First-principles data

Formula; Case; Functional; Remark; O-Zr bond length (min) [Å]; Longest O-Zr bond distance [Å]; Length of the O-Mo bond to the adsorbed species [Å]
ZrO2(-111) (monoclinic, clean surface); "surface O atom (bonded to 2 Zr, and to Mo of the adsorbate; 0.1 Å above the adsorbate-free surface's top heavy atom) beside intact adsorbed MoOCl4, coverage 0.75 per nm²"; r2SCAN+rVV10; partly dissociated, with a bond stretched by over 18%; 2.21; 2.35; 1.83